Simulation summary

compound & space group & method & result \\
\hline
NpNi2Si2 & I4/mmm, #139 & r²SCAN & ε2 at 3 eV excluding the intraband (Drude) term 11; ε2 at 5 eV excluding the intraband (Drude) term 9.4 \\
CH4BaN6O4 & P-1, #2 & r²SCAN+rVV10 & minimum O–H interatomic distance 0.97 angstrom; minimum O–N interatomic distance 1.26 angstrom; nearest-neighbour N–N distance 1.30 angstrom; minimum C–N interatomic distance 1.34 angstrom; minimum Ba–O interatomic distance 2.74 angstrom \\